compound & symmetry & case & theory & remark & top optical phonon [cm-1] & lab value \\
\hline
Al3AsSb2 & #156 & ε_biax = -2.4% in the (0001) plane & DFT (PBEsol) & without LO-TO splitting & 364 & - \\
GaAlNP & #115 & - & r2SCAN meta-GGA & without LO-TO splitting & 608 & - \\
IrPt2Ni & #47 & - & PET-OMat-S (machine-learned potential) & without LO-TO splitting & 212 & - \\
Z-phase TaCrN & #129 & - & PET-OMat-S (machine-learned potential) & without LO-TO splitting & 577 & - \\
MgInBr2Cl & P4/mmm & +2% uniaxial strain along [110] & SevenNet-0 (machine-learned potential) & without LO-TO splitting & 280 & - \\
NbCu2 & #191 & external pressure of 12 GPa & PET-OMAD-S (machine-learned potential) & without LO-TO splitting & 284 & - \\
CaCdBr2 & #166 & - & r2SCAN meta-GGA & without LO-TO splitting & 236 & - \\
Al2B3N4P & #44 & - & r2SCAN meta-GGA & without LO-TO splitting & 1030 & - \\
Ga2O3 (gallium oxide) & #206 & - & DFT (PBEsol) & without LO-TO splitting & 695 & Ga2O3 (β, C2/m): highest zone-centre phonon 766.7 cm⁻¹ (298 K, Ag(10), highest Raman-active mode) \\
Ti3Mo2Ni & #123 & - & PET-OMat-S (machine-learned potential) & without LO-TO splitting & 262 & - \\
BaZn2MgSi2O8 & P-3 & - & r2SCAN meta-GGA & without LO-TO splitting & 963 & - \\
FeCoAl2 & #225 & external pressure of 10 GPa & EAM (force field) & without LO-TO splitting & 325 & - \\